{"formula": "Ga3YZn", "sg": "No. 107", "case": "(100)-oriented surface, 10.4 Å thick", "xc": "HSE06 hybrid DFT", "density of states N(E) averaged over approximately EF ± 0.2 eV [states/eV per atom]": 0.220}
{"formula": "ordered In0.2Ga0.2Al0.6N", "sg": "No. 8", "case": "substitutional C on the N site (C_N) (next to 2 Al, 1 Ga and 1 In), 1 of 15 replaced", "xc": "optPBE-vdW", "calculated largest spacing between adjacent energy levels near the Fermi level [eV]": 1.702}
{"formula": "CuP2Zr", "sg": "No. 129", "case": "(100)-oriented surface, 3.6 Å thick", "xc": "DFT (PBEsol)", "electron work function [eV]": 4.51}
{"formula": "As2Rh2Sr", "sg": "No. 14", "case": "(001)-oriented surface, 12.6 Å thick", "xc": "DFT (PBEsol)", "density of states N(E) averaged over approximately EF ± 0.4 eV [states/eV per atom]": 0.436}
{"formula": "Ba2CdF2Se2", "sg": "No. 115", "case": "substitutional O on the F site (O_F) (site 1 of 2), 1 of 8 replaced", "xc": "r2SCAN meta-GGA", "length of lattice vector a [Å]": 4.282, "c [Å]": 9.697, "average nearest-neighbor distance at the 4-coordinate dopant site [Å]": 2.495, "volume change per atom [%]": 1.145}
{"formula": "Cu2Hf3Rh", "sg": "No. 123", "case": "(101)-oriented surface, 9.2 Å thick", "xc": "r2SCAN meta-GGA", "average nearest-neighbor distance ⟨dNN⟩ [Å]": 2.674, "film thickness t from the outermost nuclear positions [Å]": 8.075, "minimum interatomic distance [Å]": 2.568}
{"formula": "PdSc", "sg": "No. 63", "case": "(110)-oriented surface, 9.4 Å thick", "xc": "MS-PBEl", "electron work function [eV]": 2.59}
{"formula": "PdSi3Sr", "sg": "No. 107", "case": "substitutional Sn on the Si site (Sn_Si) (5-fold site), 1 of 27 replaced", "xc": "HSE06 hybrid DFT", "substitution energy [eV]": 0.24}